DFT results

Pm-3m BaSnO3(110) on a Pnma CaSnO3(001) substrate was studied in r2SCAN+rVV10, where its ideal work of separation (W_sep) equals 3.15 J/m², its minimum interfacial distance equals 2.05 Å and its dipole-induced potential shift at the interface equals 0.207 eV. Fm-3m Rh(111) on an I4/mmm Pt2Si(101) substrate was studied in r2SCAN+rVV10, where its ideal work of separation (W_sep) equals 3.21 J/m², its minimum interfacial distance equals 2.51 Å and its work function of the film minus that of the substrate equals 0.215 eV. Fm-3m Ag(110) on a C2/c Cu6Sn5(100) substrate was studied in r2SCAN+rVV10, where its ideal work of separation (W_sep) equals 1.89 J/m², its minimum interfacial distance equals 2.59 Å and its work function of the film minus that of the substrate equals -0.370 eV. Fm-3m Au(111) on a P42/mnm TaO2(101) substrate, lattice match 2 was studied in r2SCAN+rVV10, where its ideal work of separation (W_sep) equals 1.83 J/m², its minimum interfacial distance equals 2.84 Å and its work function of the film minus that of the substrate equals 1.86 eV. Within r2SCAN+rVV10, Fdd2 Ag2O3(010) on an I-43d Bi4Ge3O12(100) substrate is found to have an ideal work of separation (W_sep) of 1.29 J/m², a minimum interfacial distance of 1.89 Å and a dipole-induced potential shift at the interface of 0.426 eV. Pnma SrNbO3(010) on a Fm-3m MgO(100) substrate was studied in r2SCAN+rVV10 (remark: this method failed a lab check: work of separation), where its ideal work of separation (W_sep) equals 2.21 J/m². Within r2SCAN+rVV10, P63/mmc Ti(0001) on Fm-3m BaF2(111) (remark: this method failed a lab check: work of separation) is found to have an ideal work of separation (W_sep) of 1.02 J/m². Within r2SCAN+rVV10, Fm-3m CaS(100) on a Pnma SrSnO3(010) substrate is found to have an ideal work of separation (W_sep) of 2.06 J/m², a minimum interfacial distance of 2.40 Å and a dipole-induced potential shift at the interface of 0.119 eV. Fm-3m SrF2(111) on an I41/a HfGeO4(001) substrate was studied in r2SCAN+rVV10, where its ideal work of separation (W_sep) equals 0.760 J/m², its minimum interfacial distance equals 2.11 Å and its dipole-induced potential shift at the interface equals -1.50 eV. Within r2SCAN+rVV10, Cmcm TiSi2(010) on a Fm-3m CaS(100) substrate (remark: this method failed a lab check: work of separation) is found to have an ideal work of separation (W_sep) of 0.875 J/m². Fm-3m Pt(110) on C2/m MgV2O6(001) was studied in r2SCAN+rVV10 (remark: this method failed a lab check: work of separation), where its ideal work of separation (W_sep) equals 1.22 J/m². Within r2SCAN+rVV10, Pm-3m RbMnF3(100) on an I4/mmm PbF4(001) substrate is found to have an ideal work of separation (W_sep) of 1.23 J/m², a minimum interfacial distance of 1.83 Å and a dipole-induced potential shift at the interface of -4.11 eV.